Computed values

TlCrOsO6 [P312], (11-20) surface, 5.1 Å film; PBEsol+SOC; valence band maximum below the vacuum level 6.1 eV
HfAu5 intermetallic [C2/m], neutral v_Au center (site 3 of 3), 36-atom supercell; DFT-HSE06; DOS near E_F (about ±0.4 eV) 0.357 states/eV per atom
Zr5Ni3 [P-4m2]; SevenNet-0 (machine-learned potential); maximum phonon frequency at Γ (simulation cell) 251.1 cm^-1
KYbS2 (potassium ytterbium sulfide), (11-20)-oriented film, thickness ~8 Å, Cs replacing the outermost K atoms; HSEsol (remark: 4f levels left out); CBM depth below vacuum 1.5 eV